| Crystal | Space group | Method | Remark | net magnetization [μB/atom] |
|---|---|---|---|---|
| Br₃Co₂Cs₈S₅ | Cm, #8 | r²SCAN+rVV10 | the magnetic order is undecided | 0.00 |
| potassium cadmium trichloride (KCdCl₃) | Pnma, #62 | GGA-PBE | - | 0.00 |
| MnSnO2 | Cc | r²SCAN+U | - | 0.00 |
| Fe₈Mn₄Y | Fmm2, #42 | r²SCAN | - | 1.48 |
| K2NiF4-type calcium orthogermanate | - | r²SCAN | - | 0.00 |
| potassium hexafluoronickelate(III) (K₃NiF₆) | P4/m, #83 | r²SCAN+U | the magnetic order is undecided | 0.10 |
| Mn7In2O10 | R3m | r²SCAN+U | - | 0.26 |
| Pb(OH)2·H2O | P4bm | r²SCAN+rVV10 | - | 0.00 |
| AlGeLiSe₄ | I4̄, #82 | r²SCAN+rVV10 | - | 0.00 |
| Cl₆GdNaRb₂ | I4/m, #87 | r²SCAN | the magnetic order is undecided | 0.70 |
| SrGdRu4P4 | P4/mmm | r²SCAN | - | 0.00 |
| silica (SiO₂) | Ima2, #46 | r²SCAN0 | - | 0.00 |
| C₄ReSc₂V | P6̄m2, #187 | r²SCAN | - | 0.00 |
| AsPdV | Pnma, #62 | r²SCAN | - | 0.00 |
| BaCaP₂Sr | P2₁/m, #11 | r²SCANh | - | 0.00 |
| Si3O5(OH)2 | C2 | r²SCAN | - | 0.00 |